crystal	symmetry	system	theory	remark	result	experiment
ditungsten nitride	R-3m, rhombohedral	-	WC	-	density of electronic states g(E) within roughly 0.2 eV on either side of the Fermi level 0.543 states/eV per atom; mean magnitude of the group velocity on the Fermi surface 4.100 10⁵ m/s	-
h-Al2Ti	-	shear strain of +3.6% between the [010] and [100] directions	SCAN	-	density of electronic states g(E) within roughly 0.2 eV on either side of the Fermi level 0.397 states/eV per atom	-
TaWSe4	-	sheet, +2% uniaxial strain in its plane, at right angles to a shortest lattice vector, other dimensions held	DFT-PBEsol	-	density of electronic states g(E) within roughly 0.2 eV on either side of the Fermi level 0.520 states/eV per atom	-
1T-vanadium disulfide	-	at the lattice parameters of VSe2	LDA (VWN)	-	density of electronic states g(E) within roughly 0.2 eV on either side of the Fermi level 0.841 states/eV per atom; mean magnitude of the group velocity on the Fermi surface 2.498 10⁵ m/s; spin polarization around the Fermi energy 3.13 %; maximum local spin moment 0.241 Bohr magnetons	-
CoFe2Ni	Pmmm, orthorhombic	-	DFT-PBE	-	density of electronic states g(E) within roughly 0.2 eV on either side of the Fermi level 0.963 states/eV per atom; mean magnitude of the group velocity on the Fermi surface 3.052 10⁵ m/s; spin polarization around the Fermi energy -54.18 %; maximum local spin moment 2.564 Bohr magnetons	-
ReS4W	P-6m2, hexagonal	at the lattice parameters of TaWS4	DFT (LDA)	-	density of electronic states g(E) within roughly 0.2 eV on either side of the Fermi level 0.602 states/eV per atom; maximum local spin moment 0.043 Bohr magnetons	-
As2OTe2	P4/nmm, tetragonal	-	DFT-PBE	doubtful	density of electronic states g(E) within roughly 0.2 eV on either side of the Fermi level 0.151 states/eV per atom	-
Ge2InSbTe5	P3m1, trigonal	under uniaxial strain of +0.8% in the [1-100] direction	DFT (r2SCAN)	-	density of electronic states g(E) within roughly 0.2 eV on either side of the Fermi level 0.270 states/eV per atom	-
rocksalt yttrium antimonide	-	P = 3 GPa	DFT (r2SCAN)	-	density of electronic states g(E) within roughly 0.2 eV on either side of the Fermi level 0.115 states/eV per atom	-
ReW	Pm-3m, cubic	P = 16 GPa	DFT-PBEsol	-	density of electronic states g(E) within roughly 0.2 eV on either side of the Fermi level 0.788 states/eV per atom; mean magnitude of the group velocity on the Fermi surface 6.667 10⁵ m/s	-
CsCl-type HgLa	Pm-3m, cubic	-	DFT-PBEsol	-	density of electronic states g(E) within roughly 0.2 eV on either side of the Fermi level 1.385 states/eV per atom; mean magnitude of the group velocity on the Fermi surface 3.488 10⁵ m/s	-
Sr2FePtO6	P4/mmm	-	DFT (LDA)	-	density of electronic states g(E) within roughly 0.2 eV on either side of the Fermi level 0.521 states/eV per atom; spin polarization around the Fermi energy -16.21 %; maximum local spin moment 2.844 Bohr magnetons	-
V3PdCu3Mg	P4mm	+2.4% biaxial strain in the (001) plane	DFT-PBE	doubtful: the average over energy may be far from the value at the Fermi level itself, and can even change the other way	density of electronic states g(E) within roughly 0.2 eV on either side of the Fermi level 0.615 states/eV per atom	-
GePb2Sn	P3m1, trigonal	-	DFT (r2SCAN)	-	density of electronic states g(E) within roughly 0.2 eV on either side of the Fermi level 0.324 states/eV per atom	-
WHfS4	-	sheet	WC	-	density of electronic states g(E) within roughly 0.2 eV on either side of the Fermi level 0.511 states/eV per atom	-
rock-salt TiC	Fm-3m	at 9 GPa	DFT (r2SCAN)	-	density of electronic states g(E) within roughly 0.2 eV on either side of the Fermi level 0.126 states/eV per atom; m.p. 3566 K	TiC (B1 (NaCl), Fm-3m) at ambient pressure: melting point = 3067 °C (MC_x)